compound; case; functional; remark; Bader charge of Mo (ground state) [e]; Bader charge of Mo (with the core hole, counting its charge) [e]
adsorbate-free Mo(110); "surface Mo atom (bonded to 10 Mo, and to 2 C of the adsorbate; level with the adsorbate-free surface's top heavy atom) beside intact adsorbed Mo(CO)6, adsorbed at a surface density of 0.89 × 10¹⁴ per cm²"; r2SCAN on r2SCAN+rVV10 geometries; partly dissociated, with a bond stretched by over 18%; 0.32; -0.14